formula & space group & case & method & remark & result \\
\hline
monoclinic zinc molybdate & - & - & r2SCAN+rVV10 & - & net spin moment 0.00 μB/atom \\
PrScSi & I4/mmm, No. 139 & - & r2SCAN+rVV10 & 4f moments left out & maximum local magnetic moment 0.25 Bohr magnetons; magnetization 0.16 T; modulus of the electron spin polarization P(E_F) 46 %; energy by which FM order is favored over the best competing order 12 meV per magnetic atom \\
Cu2MgSiTe4 & I-42m, No. 121 & face: (0 0 1), atoms: as cut & a search for surface states (r2SCAN+rVV10) & - & calculated combined extension of occupied and unoccupied surface states into the gap 0.10 eV; calculated in-gap extent of occupied surface states above the bulk VBM 0.00 eV; calculated energy depth to which empty surface states extend into the bandgap 0.10 eV \\
AlB2-type zirconium diboride & - & isolated Mo solute atom & PBEsol & - & solution energy of Mo -0.88 eV; heat of solution of molybdenum at its solubility limit 0.59 eV; Mo-induced volume change per dopant atom -5.2 Å^3 \\
Cs2GeO2Se(1 0 0) surface & P2_1/c, No. 14 & - & r2SCAN+rVV10 & - & semilocal ionization energy 3.27 eV; electron affinity (semilocal DFT) 0.03 eV \\
Fe6CoAl & R3m, No. 160 & - & r2SCAN & - & calculated band gap 0.00 eV \\
K2ZnGeO4(0 1 2) surface & Pca2_1, No. 29 & - & r2SCAN & - & γ_surf 0.64 J m-2 \\
ordered In1.75Ga0.25V2O7 & C2, No. 5 & - & r2SCAN+U & - & ΔE_f -2.21 eV atom⁻¹ \\
TlNdTe4 & P4/nbm, No. 125 & - & HSE06+D3 & - & ΔE_f -0.86 eV atom⁻¹ \\
Ti4GeSi3 & P21/m & (012) surface & PBEsol & - & workfunction 4.10 eV \\
Ti3W2O12 & Pbcn & - & r2SCAN & - & r2SCAN high-frequency relative permittivity 4.47 \\
SrNi3B & Imma, No. 74 & - & r2SCAN+rVV10 & - & ΔE_f -0.20 eV atom⁻¹ \\
CaNbO3 & Pnma & (010) surface & PBEsol & - & γ_surf 1.27 J m-2 \\
LuThNi10 & Pmmm, No. 47 & - & r2SCAN & - & net spin moment 0.28 μB/atom \\
K3I2Br & P-3m1 & - & derived from HSE06, and from the study of self-trapping (r2SCAN, with the carrier's self-interaction removed), with any spin-orbit correction & - & calculated band gap (including any spin-orbit correction) minus the self-trapped hole level depth 2.25 eV \\
BaNdCo2O5 & Pmmm & interstitial O & r2SCAN & 4f moments left out & binding energy E_b of one inserted O atom 2.25 eV; volume occupied by a single inserted O atom 5.1 Å^3; Δμ_tot of the cell upon incorporation of a single O atom -1.53 Bohr magnetons; magnitude of the volume change on inserting one O atom 5.08 Å^3 \\